Task: estimate the r²SCAN result for LiBaUN₃ (space group P2₁/m).
Answer: VB1–VB2 splitting 0.32 eV

Task: estimate the r2SCAN+rVV10 result for BaMg₂Se₃ (space group Immm).
Answer: VB1–VB2 splitting 0.25 eV

Q: What does r²SCAN give for LiSr₄Si₄N₈F (space group P4nc)?
A: The VB1–VB2 splitting is 0.00 eV.

Q: What does r²SCAN give for NaRaY(BO3)2 (space group R-3)?
A: The VB1–VB2 splitting is 0.17 eV.

Task: estimate the r²SCAN result for Rb2KDyF6 (space group P21/c).
Answer: VB1–VB2 splitting 0.00 eV

Task: estimate the r2SCAN+rVV10 result for Cs₂Tl₃InBr₆ (space group C2/m).
Answer: VB1–VB2 splitting 0.71 eV

Q: What does r2SCAN+rVV10 give for CuSnBr₃ (space group C2/m)?
A: The VB1–VB2 splitting is 0.00 eV.

Q: What does r2SCAN+rVV10 give for Cd(C2H6OS)2(SCN)2 (space group P-1)?
A: The VB1–VB2 splitting is 0.02 eV.

Q: What does r²SCAN give for ZnPbP₁₄ (space group Pnma)?
A: The VB1–VB2 splitting is 0.07 eV.

Task: estimate the r2SCAN+rVV10 result for Sb₂CNH₃F₁₄ (space group P2₁/m).
Answer: VB1–VB2 splitting 0.00 eV

Q: What does r2SCAN+rVV10 give for BaLaAgS₃ (space group Cmcm)?
A: The VB1–VB2 splitting is 0.00 eV.

Task: estimate the r2SCAN+rVV10 result for LaIn2AlSe6 (space group C2/c).
Answer: VB1–VB2 splitting 0.10 eV

Task: estimate the r²SCAN result for Pr₃Si₂O₈Cl (space group C2/c).
Answer: VB1–VB2 splitting 0.01 eV

Task: estimate the r²SCAN result for Na2UW2O10 (space group P-1).
Answer: VB1–VB2 splitting 0.16 eV

Q: What does r2SCAN+rVV10 give for Ta₃SBr₄Cl₃ (space group P3m1)?
A: The VB1–VB2 splitting is 0.01 eV.

Q: What does r²SCAN give for Sr₂BeZrS₅ (space group Cmc2₁)?
A: The VB1–VB2 splitting is 0.00 eV.